Computed values

SnVS₃ (Pnma) by r²SCAN+rVV10 => elastic modulus c44 17.7 GPa, elastic modulus c55 16.5 GPa, elastic modulus c66 39.0 GPa
TlFeF₄ (C2/c) by r²SCAN+U => elastic modulus c46 -9.6 GPa
Sc₃Pt₂CuIn₃ (P6̄2m) by r2SCAN => elastic modulus c11 199 GPa, elastic modulus c12 82.7 GPa, elastic modulus c13 86.8 GPa, elastic modulus c33 134 GPa, elastic modulus c44 69.0 GPa
Gd₄Zr₃O₁₂ (P1̄) by r2SCAN => elastic modulus c11 284 GPa, elastic modulus c12 132 GPa, elastic modulus c13 122 GPa, elastic modulus c22 234 GPa, elastic modulus c23 117 GPa, elastic modulus c33 247 GPa
Ti4NbZn (C2/m) by r2SCAN => elastic modulus c46 1.2 GPa
Pd₂Pt₂In (C2/c) by r2SCAN => elastic modulus c44 54.2 GPa, elastic modulus c55 47.1 GPa, elastic modulus c66 27.9 GPa, elastic modulus c15 -10.9 GPa, elastic modulus c25 5.9 GPa, elastic modulus c35 16.8 GPa
Y₂Ag₃BiSe₆ (C2/m) by r2SCAN => elastic modulus c11 76.4 GPa, elastic modulus c12 45.9 GPa, elastic modulus c13 57.5 GPa, elastic modulus c22 107 GPa, elastic modulus c23 45.5 GPa, elastic modulus c33 78.8 GPa
CrFe₃Ir₁₂ (P4/mmm) by r2SCAN => elastic modulus c11 463 GPa, elastic modulus c12 226 GPa, elastic modulus c13 228 GPa, elastic modulus c33 466 GPa, elastic modulus c44 222 GPa, elastic modulus c66 230 GPa
Ca3Pd2Pt (P4/mmm) by r2SCAN => elastic modulus c11 93.6 GPa, elastic modulus c12 53.5 GPa, elastic modulus c13 53.3 GPa, elastic modulus c33 91.8 GPa, elastic modulus c44 30.2 GPa, elastic modulus c66 31.0 GPa
C₁₁H₁₂ClN₃O (P1̄) by r²SCAN+rVV10 => elastic modulus c44 11.2 GPa, elastic modulus c55 9.3 GPa, elastic modulus c66 4.9 GPa, elastic modulus c14 -2.7 GPa, elastic modulus c15 0.4 GPa, elastic modulus c16 -0.9 GPa
Sr₄CaFe₅O₁₅ (P4/m) by r²SCAN+U => elastic modulus c11 296 GPa, elastic modulus c12 95.8 GPa, elastic modulus c13 106 GPa, elastic modulus c33 291 GPa, elastic modulus c44 108 GPa, elastic modulus c66 95.4 GPa
MnPdRuO6 (C2/c) by r²SCAN+U => elastic modulus c11 290 GPa, elastic modulus c12 124 GPa, elastic modulus c13 126 GPa, elastic modulus c22 348 GPa, elastic modulus c23 121 GPa, elastic modulus c33 206 GPa
CsMgBr3 (P63/mmc) by r²SCAN+rVV10 => elastic modulus c11 34.8 GPa, elastic modulus c12 11.5 GPa, elastic modulus c13 5.5 GPa, elastic modulus c33 50.8 GPa, elastic modulus c44 3.4 GPa
Fe7Ge (I4/mmm) by r2SCAN (remark: elastically unstable) => elastic modulus c11 173 GPa, elastic modulus c12 225 GPa, elastic modulus c13 113 GPa, elastic modulus c33 252 GPa, elastic modulus c44 63.1 GPa, elastic modulus c66 147 GPa
Sr₈Si₁₁ (Imm2) by r2SCAN => elastic modulus c11 89.5 GPa, elastic modulus c12 32.1 GPa, elastic modulus c13 28.5 GPa, elastic modulus c22 91.0 GPa, elastic modulus c23 22.8 GPa, elastic modulus c33 93.3 GPa
Bi2O3 (P21/c) by r2SCAN => elastic modulus c11 43.2 GPa, elastic modulus c12 15.1 GPa, elastic modulus c13 24.3 GPa, elastic modulus c22 105 GPa, elastic modulus c23 34.7 GPa, elastic modulus c33 64.4 GPa
Cu₆OF₁₁ (P1) by r2SCAN => elastic modulus c45 -11.6 GPa, elastic modulus c46 -1.3 GPa, elastic modulus c56 1.7 GPa
AgAlP₂S₆ (Fdd2) by r2SCAN => elastic modulus c11 25.1 GPa, elastic modulus c12 21.6 GPa, elastic modulus c13 14.4 GPa, elastic modulus c22 39.7 GPa, elastic modulus c23 25.4 GPa, elastic modulus c33 97.1 GPa
PdF5 (C2/c) by r²SCAN+rVV10 => elastic modulus c46 0.4 GPa
raspite (lead tungstate) (P2₁/c) by r2SCAN => elastic modulus c11 74.3 GPa, elastic modulus c12 40.7 GPa, elastic modulus c13 42.2 GPa, elastic modulus c22 120 GPa, elastic modulus c23 36.9 GPa, elastic modulus c33 113 GPa
C₁₆H₂₄Cl₄CuN₂ (C2) by r²SCAN+rVV10 => elastic modulus c11 12.3 GPa, elastic modulus c12 6.7 GPa, elastic modulus c13 9.3 GPa, elastic modulus c22 18.2 GPa, elastic modulus c23 12.1 GPa, elastic modulus c33 18.7 GPa
SiPN₃ (P2₁) by r2SCAN => elastic modulus c46 -6.1 GPa
PdH₂S₄O₁₄ (P2₁/c) by r²SCAN+rVV10 => elastic modulus c11 63.1 GPa, elastic modulus c12 18.1 GPa, elastic modulus c13 14.0 GPa, elastic modulus c22 56.3 GPa, elastic modulus c23 15.8 GPa, elastic modulus c33 27.8 GPa
La₆Ge₂PSe₃ (C2/m) by r²SCAN+rVV10 => elastic modulus c44 68.0 GPa, elastic modulus c55 33.8 GPa, elastic modulus c66 30.2 GPa, elastic modulus c15 18.4 GPa, elastic modulus c25 -8.8 GPa, elastic modulus c35 -6.6 GPa